Calculated properties

When C in place of one Si atom 3.3 Å below the Ni/Si-terminated NiSi(010) surface (axes b < a < c) is calculated with r²SCAN+rVV10 on rescaled rev-vdW-DF2 geometries (remark: the same calculation in rev-vdW-DF2 missed its lab check on pure metals), the substitution energy (C taken from gaseous CH4 minus 2 H2, Si returned to solid Si) is 4.42 eV and the segregation energy (from the like site 5.0 Å deep, negative if this site is favored) is 0.03 eV.

We ran RPBE on rescaled rev-vdW-DF2 geometries on one Ti atom filling a single Ru vacancy 4.2 Å beneath the Al/Ru-terminated (110) facet of RuAl (remark: the same calculation in rev-vdW-DF2 missed its lab check on pure metals) and found that its substitution energy (Ti taken from solid Ti, Ru returned to solid Ru) is -0.05 eV.

We ran r²SCAN+rVV10 on rescaled rev-vdW-DF2 geometries on Ru in place of one Rh atom 3.3 Å below the Si-terminated MnP-type RhSi(011) surface (axes b < a < c) (remark: the same calculation in rev-vdW-DF2 missed its lab check on pure metals) and found that its substitution energy (Ru taken from solid Ru, Rh returned to solid Rh) is 0.60 eV.

We ran BEEF-vdW on rescaled rev-vdW-DF2 geometries on Mo in place of one Ru atom 0.3 Å below the Ru(10-11) surface (remark: the same calculation in rev-vdW-DF2 missed its lab check on pure metals) and found that its substitution energy (Mo taken from solid Mo, Ru returned to solid Ru) is -0.06 eV and its segregation energy (from the like site 4.4 Å deep, negative if this site is favored) is 0.22 eV.

When Al-terminated Al3Ti(110) with one Al atom in the surface plane replaced by W is calculated with r²SCAN+rVV10 on rescaled rev-vdW-DF2 geometries (remark: the same calculation in rev-vdW-DF2 missed its lab check on pure metals), the substitution energy (W taken from solid W, Al returned to solid Al) is 2.70 eV and the segregation energy (from the like site 5.4 Å deep, negative if this site is favored) is 1.11 eV.

We ran r²SCAN+rVV10 on rescaled rev-vdW-DF2 geometries on substitutional Mg at a site 5.4 Å below the Cu(100) surface (remark: the same calculation in rev-vdW-DF2 missed its lab check on pure metals) and found that its substitution energy (Mg taken from solid Mg, Cu returned to solid Cu) is 0.06 eV.

When W in place of one Si atom 0.3 Å below the Si-terminated C49-TiSi2(021) surface (axes a < c < b) is calculated with r²SCAN+rVV10 on rescaled rev-vdW-DF2 geometries (remark: the same calculation in rev-vdW-DF2 missed its lab check on pure metals; the real surface would probably be partly covered by its own adatoms), the substitution energy (W taken from solid W, Si returned to solid Si) is 2.72 eV and the segregation energy (from the like site 5.1 Å deep, negative if this site is favored) is -0.01 eV.

When substitutional W at a site 2.4 Å below the Al(111) surface is calculated with r²SCAN+rVV10 on rescaled rev-vdW-DF2 geometries (remark: the same calculation in rev-vdW-DF2 missed its lab check on pure metals), the substitution energy (W taken from solid W, Al returned to solid Al) is -0.08 eV and the segregation energy (from the like site 4.7 Å deep, negative if this site is favored) is 0.38 eV.